DFT results

crystal; symmetry; method; result
cubic intermetallic Co4Zn9; I-43m, no. 217; r2SCAN; "3d-projected local density of states at the Fermi level per eV per cobalt atom 0.83; 3d-projected local density of states at the Fermi level per eV per zinc atom 0.007"
orthorhombic intermetallic Mg2RuGa3; Cmcm, no. 63; r2SCAN; "4d-projected local density of states at the Fermi level per eV per ruthenium atom 1.33; 4s-projected local density of states at the Fermi level per eV per gallium atom 0.038; 4p-projected local density of states at the Fermi level per eV per gallium atom 0.37"
eta-Ti3Cu3O; -; r2SCAN; "3d-projected local density of states at the Fermi level per eV per titanium atom 1.01; 3d-projected local density of states at the Fermi level per eV per copper atom 0.15; 2p-projected local density of states at the Fermi level per eV per oxygen atom 0.040"
cubic nickel rhodium selenide Ni5RhSe8; F-43m, no. 216; r2SCAN; "3d-projected local density of states at the Fermi level per eV per nickel atom 0.47; 4d-projected local density of states at the Fermi level per eV per rhodium atom 0.51; 4p-projected local density of states at the Fermi level per eV per selenium atom 0.34"
monoclinic intermetallic Mg16Zn12Sn; Cm, no. 8; r2SCAN; "3d-projected local density of states at the Fermi level per eV per zinc atom 0.006; 5s-projected local density of states at the Fermi level per eV per tin atom 0.043; 5p-projected local density of states at the Fermi level per eV per tin atom 0.41"
orthorhombic intermetallic Ca3Ag2; Immm, no. 71; r2SCAN; "3d-projected local density of states at the Fermi level per eV per calcium atom 0.63; 4d-projected local density of states at the Fermi level per eV per silver atom 0.030"
rhombohedral manganese gold selenide MnAuSe2; R-3m, no. 166; r2SCAN; "3d-projected local density of states at the Fermi level per eV per manganese atom 0.28; 5d-projected local density of states at the Fermi level per eV per gold atom 0.069; 4p-projected local density of states at the Fermi level per eV per selenium atom 0.32"
trigonal intermetallic Hf3V8W; P3m1, no. 156; r2SCAN; "5d-projected local density of states at the Fermi level per eV per hafnium atom 1.22; 3d-projected local density of states at the Fermi level per eV per vanadium atom 1.35; 5d-projected local density of states at the Fermi level per eV per tungsten atom 0.72"